When Ta6CrMo5 [Immm] is calculated with HSE06, the density of electronic states g(E) within roughly 0.4 eV on either side of the Fermi level is 0.681 states/eV per atom.